Relaxed structures from a DFT study of a Si dangling bond (backed by two Si and one Ge) near the interface of SiO2 on Si0.75Ge0.25(110) strained to Si

They can include metastable forms and reference structures, such as a clean host or a free molecule. Learned potentials proposed many of the starting structures, and made any amorphous part.

A reaction's end (Ge24H6O73Si128), relaxed in r2SCAN:
231
Lattice="10.8886 0 0 0 11.5491 0 -0.1192 0.8476 31.2664" pbc="T T T"
Si 1.523 4.089 0.54
Si 1.486 0.332 0.612
Si 7.879 2.262 0.623
Si 6.391 4.073 0.559
Si 8.071 5.623 0.624
Si 1.469 7.896 0.65
Si 2.868 6.034 0.671
Si 2.71 9.891 0.71
Si 2.909 2.2 0.764
Si 8.112 10.029 0.806
Si 6.634 0.279 0.857
Si 6.548 8.315 0.899
H 7.304 6.961 1.109
Si 9.479 2.202 2.423
Si 0.004 0.313 2.502
Si 0.06 4.08 2.471
Si 9.549 5.973 2.463
Ge 0.014 7.941 2.557
Si 9.554 9.923 2.629
Ge 5.476 4.127 2.745
Si 4.037 6.016 2.701
Si 3.926 9.964 2.725
Si 5.338 0.268 2.783
Si 4.059 2.219 2.781
Ge 5.288 8.039 2.843
Si 1.222 0.292 4.549
Si 8.169 2.199 4.452
Si 1.304 4.149 4.505
Si 8.199 6.032 4.467
Si 6.783 0.302 4.612
Ge 2.632 2.197 4.646
Si 6.854 4.124 4.645
Si 2.675 6.045 4.595
Si 1.295 7.939 4.604
Si 6.826 7.95 4.646
Ge 8.177 9.913 4.596
Ge 2.606 9.92 4.667
Si 10.839 0.258 6.514
Ge 9.455 2.177 6.478
Si 5.474 4.146 6.547
Ge -0.026 4.154 6.492
Si 4.084 6.043 6.499
Si 9.488 6.093 6.45
Si 10.859 7.979 6.544
Si 5.461 0.259 6.559
Ge 4.083 2.208 6.594
Si 5.437 7.971 6.558
Si 4.082 9.9 6.563
Si 9.511 9.893 6.573
Ge 8.121 6.063 8.416
Ge 1.344 0.269 8.469
Si 6.792 0.267 8.489
Si 2.7 2.223 8.529
Si 8.119 2.196 8.467
Si 1.332 4.11 8.477
Si 6.767 4.107 8.492
Ge 2.718 6.052 8.468
Si 1.336 7.997 8.473
Si 6.748 8.008 8.517
Si 2.738 9.875 8.501
Si 8.147 9.899 8.494
Si 9.488 2.19 10.391
Si -0.012 4.088 10.409
Si 4.074 6.087 10.429
Ge 9.542 6.064 10.393
Si 0.018 8.02 10.43
Si 9.514 9.901 10.411
Si -0.034 11.822 10.436
Ge 5.405 11.817 10.444
Si 4.01 2.204 10.465
Ge 5.415 4.127 10.461
Si 5.428 7.988 10.474
Si 4.034 9.865 10.47
Si 8.134 2.194 12.323
Si 2.679 2.189 12.396
Si 1.318 4.103 12.352
Si 6.782 4.096 12.414
Ge 2.677 6.066 12.354
Ge 8.136 6.054 12.383
Si 1.308 8.021 12.408
Si 6.744 7.994 12.432
Si 2.707 9.902 12.42
Ge 8.162 9.9 12.385
Si 1.343 11.807 12.36
Si 6.776 11.836 12.401
Si 4.057 2.173 14.307
Ge 9.52 2.219 14.258
Si 5.427 4.074 14.335
Si 0.01 4.153 14.3
Ge 4.1 6.068 14.334
Si 9.53 6.065 14.309
Si 5.42 11.827 14.325
Si -0.028 7.982 14.357
Si 5.428 8.034 14.395
Si 4.032 9.921 14.391
Si 9.486 9.867 14.376
Ge 0.016 11.783 14.351
Si 1.457 4.101 16.16
Ge 8.081 6.055 16.202
Si 2.779 2.169 16.266
Ge 8.202 2.196 16.279
Si 6.74 4.093 16.274
Si 2.73 6.037 16.269
Si 8.081 9.91 16.264
Si 1.353 11.85 16.34
Si 6.756 11.829 16.259
Ge 1.307 7.974 16.367
Si 6.694 8.02 16.391
Si 2.713 9.924 16.381
Si 0.191 4.197 18.08
Si 9.52 5.943 18.061
Si 4.113 2.18 18.22
Si 9.666 2.329 18.191
Si 5.441 4.11 18.245
Si 4.035 5.993 18.211
Si 9.413 9.972 18.175
Si 5.455 11.798 18.219
Si 10.668 7.977 18.258
Si -0.033 11.814 18.268
Si 5.295 7.945 18.373
Si 4.006 9.973 18.386
H 3.188 2.168 19.394
O 8.63 2.758 19.403
O 8.598 5.511 19.365
O 1.047 4.341 19.5
O 6.439 11.738 19.542
O 6.384 4.109 19.607
O 3.099 5.999 19.566
O 8.528 10.105 19.566
O 0.858 11.586 19.636
O 6.11 7.675 19.805
O 3.129 10.27 19.763
Si 7.963 4.135 19.949
Si 1.913 5.345 20.439
Si 0.279 7.93 20.541
Si 7.43 10.866 20.471
Si 1.778 10.651 20.589
O 1.009 6.552 21.023
O 1.079 9.259 21.017
H 9.843 7.965 21.189
Si 6.116 8.195 21.333
O 6.654 9.722 21.314
O 8.268 4.146 21.51
O 8.096 11.899 21.518
O 2.517 4.522 21.679
O 4.632 8.225 21.998
O 1.985 11.473 21.955
O 6.99 7.22 22.312
O 3.125 2.114 22.595
O 4.973 4.002 22.587
Si 3.378 3.704 22.746
Si 7.717 0.847 23.011
O 6.627 2.031 23.009
Si 8.739 4.614 22.961
O 9.196 6.176 23.036
Si 2.108 0.991 23.16
O 9.988 3.732 23.451
Si 8.105 7.285 23.506
O 0.731 1.704 23.631
Si 6.102 3.429 23.614
Si 4.45 8.347 23.605
O 8.422 8.88 23.669
O 9.054 1.287 23.776
O 7.389 4.386 23.849
O 7.029 11.182 23.793
O 3.203 9.284 23.977
Si 10.234 2.303 24.177
O 4.132 6.871 24.215
O 5.822 8.943 24.246
O 2.951 4.07 24.275
Si 7.232 9.727 24.416
O 2.699 11.786 24.47
H 0.363 9.229 24.827
O 0.785 10.09 24.821
Si 2.385 10.274 24.967
O 5.354 3.276 25.053
O 7.831 6.868 25.071
Si 3.909 3.809 25.567
Si 3.624 6.707 25.75
O 10.15 2.55 25.784
O 2.02 6.964 25.851
O 7.594 9.934 25.978
O 10.305 7.166 26.121
O 9.084 4.893 26.34
O 4.021 5.245 26.319
Si 8.825 6.489 26.299
H 6.696 0.729 26.495
O 3.267 2.694 26.525
O 2.857 10.025 26.502
O 4.383 7.861 26.579
Si 0.82 7.04 26.929
Si 9.475 3.445 26.953
Si 6.772 10.908 26.997
O 5.301 10.306 27.176
Si 4.074 9.291 27.273
O 8.145 2.787 27.612
O 8.181 7.056 27.669
O 1.372 1.316 27.783
Si 2.653 2.281 27.947
O 0.891 5.765 27.893
O 1.023 8.315 27.889
O 10.483 3.592 28.215
O 7.476 10.879 28.455
O 9.867 12.034 28.537
O 2.181 3.629 28.722
O 9.69 9.432 28.713
O 3.735 1.466 28.84
Si 0.8 4.466 28.827
O 7.361 4.945 28.842
O 3.862 8.906 28.837
O 5.928 2.806 29.021
Si 7.445 3.347 28.967
Si 7.418 6.535 28.99
O 5.928 7.17 29.042
Si 0.54 12.136 28.956
Si 0.367 9.191 29.058
O 1.116 10.628 29.131
Si 8.939 10.819 29.084
Si 4.767 7.986 29.821
Si 4.807 2.055 29.898
O 8.292 2.939 30.301
O 8.294 6.923 30.333
O 0.655 1.347 30.385
O 0.549 4.871 30.375
O 0.489 8.515 30.519
O 3.774 7.007 30.635
O 8.877 10.914 30.694
O 5.535 0.913 30.784
O 5.55 8.996 30.823
O 3.991 3.036 30.892
H 3.575 10.745 30.868

A reaction's end (Ge24H6O73Si128), relaxed in r2SCAN:
231
Lattice="10.8886 0 0 0 11.5491 0 -0.1192 0.8476 31.2664" pbc="T T T"
Si 1.532 4.107 0.54
Si 1.489 0.325 0.618
Si 8.047 2.647 0.622
Si 6.385 4.224 0.568
Si 7.915 5.989 0.622
Si 2.881 6.046 0.665
Si 1.454 7.888 0.662
Si 2.702 9.872 0.717
Si 2.902 2.199 0.77
Si 6.722 7.982 0.85
Si 8.11 9.863 0.805
Si 6.46 11.485 0.896
H 7.185 1.325 1.034
Si 9.476 6.024 2.436
Si 0.001 0.318 2.493
Si 9.538 2.253 2.457
Si 0.058 4.161 2.467
Ge 0.006 7.943 2.578
Si 9.552 9.93 2.63
Si 4.046 6.016 2.705
Si 3.934 9.854 2.724
Si 5.25 0.212 2.832
Si 4.052 2.214 2.78
Ge 5.474 4.119 2.752
Ge 5.393 7.98 2.797
Si 8.16 2.209 4.445
Si 1.235 0.278 4.537
Si 1.301 4.172 4.503
Si 8.206 6.039 4.484
Si 6.787 0.29 4.596
Ge 2.619 2.204 4.64
Si 2.684 6.052 4.6
Si 1.283 7.926 4.621
Ge 8.178 9.899 4.599
Si 6.852 4.135 4.651
Si 6.824 7.938 4.672
Ge 2.61 9.887 4.666
Si 10.848 0.248 6.505
Si 5.46 0.262 6.549
Ge 9.46 2.168 6.468
Ge -0.025 4.15 6.494
Si 4.085 6.046 6.506
Si 9.487 6.084 6.465
Ge 4.077 2.211 6.589
Si 5.472 4.146 6.551
Si 5.436 7.974 6.573
Si 10.852 7.971 6.558
Si 4.082 9.901 6.565
Si 9.511 9.89 6.575
Ge 8.118 6.06 8.425
Ge 1.343 0.269 8.468
Si 6.79 0.267 8.483
Si 2.701 2.221 8.529
Si 8.122 2.193 8.461
Si 1.332 4.106 8.479
Si 6.768 4.102 8.494
Ge 2.716 6.05 8.471
Si 1.336 7.996 8.479
Si 6.749 8.008 8.526
Si 2.737 9.876 8.503
Si 8.145 9.9 8.495
Si 9.487 2.189 10.389
Si -0.013 4.087 10.409
Si 4.074 6.085 10.43
Ge 9.541 6.063 10.399
Si 0.016 8.02 10.434
Si 9.513 9.902 10.413
Si -0.035 11.822 10.436
Ge 5.404 11.816 10.441
Si 4.009 2.203 10.466
Ge 5.415 4.125 10.462
Si 5.427 7.988 10.479
Si 4.034 9.864 10.471
Si 8.133 2.194 12.32
Si 2.678 2.189 12.397
Si 1.317 4.103 12.353
Si 6.781 4.096 12.416
Ge 2.676 6.066 12.354
Ge 8.135 6.054 12.387
Si 1.306 8.021 12.41
Si 6.743 7.993 12.436
Si 2.706 9.902 12.42
Ge 8.161 9.9 12.386
Si 1.342 11.807 12.359
Si 6.775 11.836 12.399
Si 4.056 2.174 14.307
Ge 9.519 2.219 14.254
Si 5.425 4.075 14.336
Si 0.008 4.154 14.3
Ge 4.099 6.068 14.334
Si 9.528 6.065 14.313
Ge 0.015 11.784 14.35
Si 5.418 11.828 14.323
Si -0.029 7.982 14.359
Si 5.426 8.035 14.396
Si 4.031 9.922 14.392
Si 9.485 9.868 14.376
Si 1.456 4.101 16.16
Ge 8.079 6.056 16.206
Si 2.777 2.17 16.266
Ge 8.201 2.196 16.274
Si 6.738 4.094 16.276
Si 2.728 6.037 16.269
Si 8.079 9.912 16.265
Si 6.755 11.83 16.257
Si 1.352 11.851 16.339
Ge 1.306 7.975 16.369
Si 6.692 8.021 16.391
Si 2.711 9.925 16.381
Si 0.189 4.198 18.079
Si 9.517 5.943 18.066
Si 4.111 2.182 18.22
Si 9.665 2.329 18.185
Si 5.44 4.112 18.247
Si 4.033 5.995 18.21
Si 9.411 9.974 18.175
Si 5.453 11.801 18.216
Si 10.665 7.978 18.259
Si -0.033 11.815 18.266
Si 5.292 7.948 18.37
Si 4.004 9.976 18.385
H 3.185 2.167 19.394
O 8.622 2.753 19.393
O 8.599 5.507 19.372
O 1.045 4.343 19.499
O 6.438 11.741 19.538
O 6.382 4.111 19.61
O 3.095 6.005 19.564
O 8.529 10.112 19.567
O 0.857 11.588 19.634
O 6.108 7.68 19.8
O 3.129 10.276 19.764
Si 7.962 4.129 19.948
Si 1.91 5.349 20.437
Si 0.278 7.934 20.54
Si 7.428 10.871 20.469
Si 1.777 10.655 20.59
O 1.006 6.555 21.021
O 1.081 9.262 21.017
H 9.842 7.972 21.19
Si 6.117 8.198 21.328
O 6.652 9.726 21.31
O 8.275 4.125 21.508
O 8.089 11.908 21.518
O 2.516 4.528 21.676
O 4.636 8.224 22
O 1.98 11.477 21.956
O 6.998 7.222 22.297
O 3.116 2.12 22.596
O 4.97 4.002 22.586
Si 3.373 3.709 22.745
Si 7.712 0.848 23.013
O 6.617 2.028 23.021
Si 8.741 4.609 22.957
O 9.2 6.169 23.015
Si 2.103 0.995 23.162
O 9.987 3.732 23.464
Si 8.115 7.283 23.488
O 0.725 1.702 23.641
Si 6.098 3.432 23.616
Si 4.46 8.348 23.607
O 8.434 8.877 23.657
O 9.048 1.288 23.779
O 7.387 4.387 23.843
O 7.031 11.175 23.789
O 3.22 9.294 23.98
Si 10.228 2.301 24.186
O 4.137 6.876 24.223
O 5.837 8.932 24.244
O 2.947 4.081 24.273
Si 7.245 9.721 24.411
O 2.7 11.792 24.47
H 0.378 9.222 24.809
O 0.793 10.087 24.81
Si 2.391 10.278 24.966
O 5.35 3.291 25.057
O 7.841 6.859 25.05
Si 3.902 3.823 25.566
O 10.139 2.541 25.795
Si 3.625 6.72 25.757
O 2.021 6.984 25.848
O 7.612 9.931 25.971
O 10.309 7.157 26.118
O 9.082 4.889 26.346
O 4.011 5.254 26.325
Si 8.825 6.487 26.288
H 6.731 0.735 26.479
O 3.256 2.704 26.52
O 2.854 10.035 26.504
O 4.381 7.872 26.589
Si 0.823 7.043 26.929
Si 9.481 3.447 26.964
Si 6.786 10.912 26.981
O 5.306 10.326 27.137
Si 4.08 9.31 27.272
O 8.165 7.066 27.639
O 8.16 2.798 27.655
O 1.377 1.312 27.791
Si 2.654 2.284 27.944
O 0.915 5.76 27.881
O 1.014 8.31 27.9
O 10.499 3.597 28.217
O 7.474 10.881 28.447
O 9.867 12.037 28.547
O 2.193 3.625 28.736
O 9.683 9.434 28.72
O 3.753 1.476 28.823
Si 0.816 4.472 28.828
O 7.307 4.974 28.817
O 3.877 8.957 28.841
Si 7.451 3.392 28.987
Si 7.411 6.569 28.976
O 5.925 7.217 29.04
Si 0.542 12.13 28.961
O 5.968 2.78 29.081
Si 0.358 9.186 29.068
O 1.111 10.621 29.137
Si 8.933 10.821 29.087
Si 4.769 8.029 29.835
Si 4.808 2.043 29.904
O 8.323 3.052 30.344
O 8.309 6.938 30.287
O 0.664 1.341 30.389
O 0.561 4.88 30.374
O 0.471 8.514 30.532
O 3.754 7.028 30.608
O 8.857 10.934 30.696
O 5.515 0.853 30.758
O 4.007 3.004 30.919
O 5.517 9.012 30.88
H 3.552 10.736 30.864

A reaction's end (Ge24H6O73Si128), relaxed in r2SCAN:
231
Lattice="10.8886 0 0 0 11.5491 0 -0.1192 0.8476 31.2664" pbc="T T T"
Si 1.513 4.077 0.549
Si 1.495 0.321 0.617
Si 7.851 2.25 0.611
Si 6.455 4.152 0.56
Si 2.84 6.035 0.62
Si 7.921 5.985 0.626
Si 1.442 7.905 0.644
Si 2.725 9.873 0.695
Si 6.644 0.227 0.827
Si 2.921 2.192 0.76
Si 6.743 8 0.824
Si 8.072 9.933 0.793
Si 9.474 2.208 2.402
Si 0.009 4.12 2.447
Si 9.48 6.018 2.432
Si -0.002 0.317 2.494
Ge -0.005 7.949 2.569
Si 9.538 9.931 2.609
Ge 5.736 3.764 2.716
Si 3.874 6.238 2.707
Si 3.984 9.856 2.688
Si 5.367 0.169 2.766
Si 4.065 2.085 2.781
Ge 5.451 7.99 2.794
H 4.496 4.885 3.11
Si 1.244 0.287 4.525
Si 8.191 2.172 4.453
Si 1.285 4.167 4.471
Si 8.22 6.04 4.483
Si 6.79 0.279 4.612
Ge 2.632 2.214 4.637
Si 2.594 6.105 4.646
Si 1.244 7.993 4.629
Ge 2.645 9.911 4.634
Ge 8.193 9.899 4.6
Si 6.903 4.118 4.714
Si 6.838 7.934 4.695
Si -0.023 0.242 6.504
Ge 9.48 2.162 6.479
Ge -0.012 4.148 6.487
Si 4.074 6.056 6.501
Si 9.5 6.086 6.465
Si 5.462 0.259 6.556
Ge 4.075 2.205 6.593
Si 5.454 4.147 6.558
Si 5.432 7.979 6.578
Si 10.839 7.994 6.577
Si 4.079 9.904 6.562
Si 9.501 9.902 6.589
Ge 8.122 6.062 8.422
Ge 1.346 0.268 8.474
Si 6.784 0.273 8.493
Si 2.702 2.221 8.535
Si 8.122 2.196 8.461
Si 1.334 4.106 8.479
Si 6.766 4.109 8.494
Ge 2.714 6.052 8.475
Si 1.336 8 8.485
Si 6.749 8.008 8.529
Si 2.74 9.876 8.504
Si 8.137 9.909 8.504
Si 9.484 2.192 10.39
Si -0.013 4.088 10.409
Si 4.075 6.086 10.433
Ge 9.541 6.064 10.4
Si 0.015 8.021 10.438
Si 9.511 9.903 10.417
Si -0.037 11.824 10.438
Ge 5.403 11.82 10.45
Si 4.009 2.205 10.471
Ge 5.416 4.126 10.465
Si 5.43 7.988 10.483
Si 4.037 9.865 10.473
Si 8.133 2.195 12.324
Si 2.677 2.19 12.4
Si 1.316 4.104 12.354
Si 6.782 4.096 12.419
Ge 2.676 6.066 12.356
Ge 8.136 6.055 12.389
Si 1.306 8.022 12.414
Si 6.744 7.994 12.44
Si 2.706 9.902 12.421
Ge 8.161 9.901 12.391
Si 1.342 11.808 12.361
Si 6.775 11.837 12.405
Si 4.055 2.174 14.31
Ge 9.52 2.219 14.257
Si 5.425 4.074 14.339
Si 0.008 4.154 14.302
Ge 4.099 6.068 14.336
Si 9.529 6.065 14.315
Si 5.419 11.828 14.327
Si -0.028 7.982 14.362
Si 5.426 8.035 14.399
Si 4.031 9.922 14.393
Si 9.486 9.868 14.38
Ge 0.016 11.783 14.352
Si 1.456 4.1 16.161
Ge 8.08 6.055 16.207
Si 2.777 2.169 16.269
Ge 8.202 2.195 16.277
Si 6.739 4.093 16.276
Si 2.728 6.036 16.271
Si 8.08 9.911 16.267
Si 1.352 11.849 16.342
Si 6.756 11.829 16.26
Ge 1.307 7.974 16.372
Si 6.694 8.02 16.393
Si 2.712 9.924 16.383
Si 0.19 4.196 18.081
Si 9.519 5.942 18.066
Si 4.112 2.18 18.222
Si 9.666 2.327 18.189
Si 5.44 4.11 18.247
Si 4.034 5.993 18.211
Si 9.412 9.97 18.178
Si 5.455 11.799 18.219
Si 10.667 7.976 18.262
Si -0.034 11.812 18.27
Si 5.293 7.945 18.372
Si 4.007 9.974 18.385
H 3.186 2.167 19.396
O 8.624 2.754 19.396
O 8.598 5.507 19.369
O 1.048 4.34 19.499
O 6.441 11.74 19.539
O 6.383 4.109 19.609
O 3.096 6.002 19.565
O 8.527 10.104 19.568
O 0.859 11.583 19.636
O 6.108 7.675 19.801
O 3.131 10.271 19.763
Si 7.962 4.131 19.95
Si 1.914 5.344 20.44
Si 0.281 7.928 20.545
Si 7.428 10.866 20.471
Si 1.78 10.65 20.591
O 1.009 6.549 21.024
O 1.083 9.257 21.017
H 9.845 7.967 21.193
Si 6.116 8.193 21.33
O 6.646 9.723 21.309
O 8.271 4.132 21.509
O 8.095 11.899 21.518
O 2.522 4.521 21.676
O 4.634 8.216 22.001
O 1.987 11.472 21.955
O 6.999 7.218 22.297
O 3.126 2.112 22.594
O 4.976 3.998 22.586
Si 3.381 3.702 22.745
Si 7.718 0.843 23.013
O 6.627 2.026 23.014
Si 8.743 4.608 22.959
O 9.201 6.169 23.019
Si 2.11 0.99 23.161
O 9.991 3.727 23.452
Si 8.114 7.282 23.491
O 0.733 1.7 23.633
Si 6.104 3.426 23.615
Si 4.456 8.341 23.609
O 8.43 8.877 23.658
O 9.056 1.282 23.776
O 7.392 4.382 23.847
O 7.031 11.174 23.79
O 3.214 9.285 23.979
Si 10.235 2.298 24.179
O 4.134 6.867 24.221
O 5.833 8.93 24.244
O 2.952 4.07 24.273
Si 7.241 9.719 24.414
O 2.703 11.784 24.469
H 0.363 9.229 24.849
O 0.791 10.087 24.811
Si 2.39 10.271 24.967
O 5.355 3.278 25.054
O 7.838 6.86 25.052
Si 3.907 3.807 25.566
O 10.15 2.543 25.785
Si 3.624 6.704 25.756
O 2.019 6.96 25.851
O 7.608 9.928 25.974
O 10.307 7.167 26.117
O 9.094 4.891 26.331
O 4.016 5.24 26.324
Si 8.826 6.486 26.286
H 6.716 0.726 26.486
O 3.263 2.684 26.514
O 2.855 10.023 26.503
O 4.38 7.858 26.586
Si 0.819 7.036 26.929
Si 9.474 3.443 26.951
Si 6.782 10.905 26.99
O 5.306 10.308 27.146
Si 4.079 9.295 27.272
O 8.139 2.795 27.606
O 8.162 7.054 27.64
O 1.363 1.31 27.779
Si 2.648 2.272 27.937
O 0.886 5.76 27.892
O 1.026 8.306 27.894
O 10.48 3.587 28.216
O 7.472 10.876 28.453
O 9.861 12.037 28.554
O 2.182 3.623 28.708
O 9.686 9.434 28.686
O 3.727 1.459 28.832
Si 0.802 4.458 28.821
O 7.325 4.953 28.83
O 3.874 8.93 28.839
O 5.919 2.801 29.01
Si 7.43 3.358 28.956
Si 7.419 6.545 28.978
Si 0.537 12.13 28.957
O 5.927 7.184 29.054
Si 0.356 9.189 29.051
O 1.111 10.622 29.127
Si 8.933 10.812 29.089
Si 4.769 8.006 29.832
Si 4.802 2.049 29.887
O 8.274 2.952 30.293
O 8.311 6.923 30.29
O 0.673 1.338 30.387
O 0.567 4.854 30.374
O 0.457 8.523 30.52
O 3.749 7 30.6
O 8.877 10.884 30.698
O 5.519 0.902 30.772
H 3.557 10.735 30.829
O 3.99 3.038 30.88
O 5.501 8.988 30.885

A reaction's end (Ge24H6O73Si128), relaxed in r2SCAN:
231
Lattice="10.8886 0 0 0 11.5491 0 -0.1192 0.8476 31.2664" pbc="T T T"
Si 1.51 4.102 0.543
Si 1.493 0.328 0.615
Si 7.935 2.165 0.63
Si 7.969 6.083 0.629
Si 2.863 6.043 0.676
Si 1.464 7.906 0.651
Si 2.727 9.888 0.701
Si 6.634 0.219 0.849
Si 2.901 2.208 0.769
Si 6.685 4.139 0.833
Si 6.714 8.04 0.839
Si 8.077 9.94 0.802
Si 0.006 0.308 2.503
Si 9.496 2.207 2.452
Si 0.021 4.125 2.453
Si 9.497 6.029 2.462
Ge 0.017 7.955 2.569
Si 9.542 9.929 2.618
Si 4.03 6.052 2.709
Si 3.99 9.91 2.69
Si 5.349 0.252 2.778
Si 4.046 2.186 2.784
Ge 5.404 4.127 2.806
Ge 5.396 8 2.79
Si 1.239 0.274 4.539
Si 8.162 2.197 4.462
Si 1.286 4.163 4.487
Si 8.201 6.047 4.491
Si 6.785 0.293 4.614
Ge 2.615 2.203 4.643
Si 2.668 6.05 4.6
Si 1.3 7.947 4.608
Ge 2.645 9.905 4.632
Ge 8.185 9.908 4.599
Si 6.856 4.133 4.655
Si 6.825 7.95 4.668
Si 10.851 0.248 6.506
Ge 9.466 2.173 6.477
Ge -0.02 4.154 6.492
Si 4.081 6.046 6.502
Si 9.496 6.091 6.463
Si -0.026 7.983 6.548
Si 5.458 0.261 6.557
Ge 4.076 2.211 6.589
Si 5.47 4.147 6.553
Si 5.434 7.974 6.567
Si 4.081 9.902 6.56
Si 9.512 9.893 6.577
Ge 8.124 6.065 8.422
Ge 1.344 0.27 8.469
Si 6.79 0.268 8.488
Si 2.702 2.223 8.53
Si 8.125 2.192 8.465
Si 1.334 4.11 8.478
Si 6.774 4.105 8.491
Ge 2.717 6.053 8.472
Si 1.337 7.998 8.476
Si 6.748 8.008 8.522
Si 2.737 9.877 8.499
Si 8.145 9.901 8.496
Si 9.488 2.19 10.392
Si -0.012 4.089 10.408
Si 4.076 6.087 10.429
Ge 9.542 6.064 10.399
Si 0.017 8.021 10.431
Si 9.513 9.902 10.413
Si -0.034 11.822 10.437
Ge 5.406 11.818 10.444
Si 4.011 2.204 10.465
Ge 5.417 4.127 10.458
Si 5.429 7.989 10.477
Si 4.035 9.865 10.468
Si 8.134 2.194 12.322
Si 2.679 2.19 12.396
Si 1.318 4.104 12.352
Si 6.782 4.097 12.414
Ge 2.677 6.067 12.354
Ge 8.136 6.055 12.387
Si 1.308 8.022 12.408
Si 6.744 7.994 12.435
Si 2.708 9.902 12.418
Ge 8.162 9.901 12.387
Si 1.344 11.808 12.359
Si 6.776 11.837 12.401
Si 4.056 2.174 14.307
Ge 9.52 2.219 14.256
Si 5.426 4.075 14.334
Si 0.009 4.154 14.299
Ge 4.1 6.069 14.334
Si 9.53 6.066 14.312
Si 5.42 11.828 14.324
Si -0.027 7.983 14.357
Si 5.427 8.035 14.396
Si 4.032 9.922 14.39
Si 9.486 9.868 14.377
Ge 0.016 11.784 14.35
Si 1.456 4.101 16.159
Ge 8.08 6.056 16.205
Si 2.777 2.17 16.266
Ge 8.202 2.196 16.276
Si 6.74 4.094 16.273
Si 2.728 6.037 16.269
Si 8.081 9.911 16.265
Si 6.756 11.829 16.258
Si 1.352 11.85 16.341
Ge 1.307 7.975 16.368
Si 6.693 8.021 16.391
Si 2.712 9.925 16.381
Si 0.19 4.197 18.078
Si 9.518 5.942 18.064
Si 4.112 2.182 18.219
Si 9.666 2.328 18.188
Si 5.441 4.111 18.243
Si 4.033 5.993 18.209
Si 9.411 9.971 18.177
Si 5.454 11.8 18.216
Si 10.667 7.977 18.258
Si -0.034 11.814 18.27
Si 5.291 7.947 18.369
Si 4.005 9.976 18.385
H 3.187 2.169 19.394
O 8.626 2.755 19.397
O 8.599 5.508 19.37
O 1.047 4.34 19.498
O 6.439 11.742 19.538
O 6.383 4.11 19.606
O 3.099 5.999 19.566
O 8.525 10.105 19.567
O 0.857 11.586 19.637
O 6.105 7.678 19.8
O 3.13 10.274 19.764
Si 7.962 4.132 19.948
Si 1.913 5.344 20.438
Si 0.28 7.929 20.54
Si 7.427 10.867 20.469
Si 1.778 10.652 20.591
O 1.009 6.551 21.022
O 1.082 9.258 21.016
H 9.844 7.966 21.189
Si 6.111 8.197 21.328
O 6.645 9.726 21.31
O 8.268 4.133 21.508
O 8.092 11.9 21.519
O 2.516 4.519 21.676
O 4.629 8.222 21.999
O 1.982 11.471 21.959
O 6.992 7.222 22.298
O 3.121 2.111 22.597
O 4.97 3.999 22.586
Si 3.375 3.701 22.745
Si 7.714 0.844 23.012
O 6.622 2.027 23.014
Si 8.739 4.61 22.958
O 9.196 6.172 23.021
Si 2.106 0.988 23.165
O 9.987 3.73 23.455
Si 8.108 7.285 23.49
O 0.729 1.7 23.639
Si 6.1 3.427 23.614
Si 4.449 8.344 23.606
O 8.423 8.879 23.663
O 9.051 1.285 23.776
O 7.388 4.383 23.846
O 7.029 11.177 23.794
O 3.206 9.284 23.98
Si 10.23 2.3 24.18
O 4.129 6.869 24.217
O 5.824 8.936 24.244
O 2.947 4.07 24.273
Si 7.233 9.722 24.416
O 2.7 11.784 24.474
H 0.365 9.227 24.835
O 0.789 10.088 24.828
Si 2.388 10.271 24.973
O 5.351 3.28 25.054
O 7.829 6.861 25.051
Si 3.904 3.81 25.565
O 10.141 2.544 25.788
Si 3.62 6.707 25.751
O 2.016 6.97 25.85
O 7.592 9.928 25.979
O 10.299 7.17 26.116
O 9.086 4.894 26.333
O 4.012 5.244 26.321
Si 8.82 6.488 26.282
H 6.683 0.719 26.49
O 3.263 2.694 26.523
O 2.861 10.021 26.508
O 4.383 7.855 26.583
Si 0.813 7.044 26.926
Si 9.472 3.448 26.952
Si 6.77 10.901 27
O 5.304 10.291 27.192
Si 4.073 9.281 27.285
O 8.133 2.809 27.615
O 8.149 7.05 27.637
O 1.376 1.317 27.79
Si 2.652 2.289 27.949
O 0.882 5.763 27.881
O 1.016 8.312 27.893
O 10.479 3.591 28.216
O 7.478 10.889 28.455
O 9.866 12.04 28.547
O 2.179 3.637 28.722
O 9.686 9.438 28.709
O 3.742 1.491 28.846
Si 0.796 4.471 28.824
O 3.853 8.89 28.845
O 7.384 4.961 28.919
Si 7.457 3.362 28.982
Si 7.432 6.56 28.992
Si 0.54 12.135 28.96
O 5.934 2.847 29.068
O 5.926 7.157 29.079
Si 0.36 9.193 29.059
O 1.114 10.626 29.128
Si 8.936 10.823 29.095
Si 4.768 7.997 29.847
Si 4.806 2.072 29.915
O 8.311 2.918 30.301
O 8.323 6.989 30.291
O 0.661 1.344 30.389
O 0.551 4.879 30.371
O 0.478 8.523 30.524
O 3.787 6.985 30.652
O 8.872 10.914 30.702
O 5.524 0.911 30.781
H 3.555 10.752 30.83
O 4.005 3.06 30.915
O 5.515 9.011 30.86
H 5.591 5.035 30.983
